{"formula": "orthorhombic perovskite GdRuO3", "case": "double counting: following, bands: pbesol, kelvin: 600", "xc": "PBEsol+DMFT at 600 K", "share of a single magnetic ion species in the poorer gap edge's states by dynamical mean field theory (DMFT) [%]": 0.00}
{"formula": "orthorhombic CaV2O6", "sg": "Pbcn", "xc": "r2SCAN+rVV10", "shear modulus of elasticity [GPa]": 58, "Young's modulus (Y) [GPa]": 149}
{"formula": "monoclinic Ca2GaSnN3", "sg": "P2_1/c", "xc": "r2SCAN meta-GGA", "volumetric mass density [g/cm3]": 4.94, "signed distance to the hull of all other phases (positive above) [meV atom⁻¹]": 61, "crystal binding energy relative to isolated atoms [eV per atom]": 4.23}
{"formula": "BaNiTe3", "sg": "P21/c", "xc": "r2SCAN meta-GGA", "mean atomic volume [Å3/atom]": 32.1}
{"formula": "monoclinic Li2AgSiO4", "sg": "Pc", "xc": "HSE06 hybrid DFT", "computed band gap E_g [eV]": 1.40}
{"formula": "tetragonal Cs5InTe4", "sg": "P-42m", "xc": "r2SCAN+rVV10", "formation energy from the elements [eV per atom]": -0.97}
{"formula": "SrAu5Al2As", "sg": "R3m", "xc": "r2SCAN meta-GGA", "volumetric mass density [g/cm3]": 10.78, "signed distance to the hull of all other phases (positive above) [meV atom⁻¹]": 38, "crystal binding energy relative to isolated atoms [eV per atom]": 3.75, "DOS at the Fermi level [per eV per atom]": 0.26}
{"formula": "rhombohedral Y9C", "sg": "R-3m", "xc": "r2SCAN meta-GGA", "volumetric mass density [g/cm3]": 4.39, "signed distance to the hull of all other phases (positive above) [meV atom⁻¹]": 16, "crystal binding energy relative to isolated atoms [eV per atom]": 4.58, "DOS at the Fermi level [per eV per atom]": 0.44}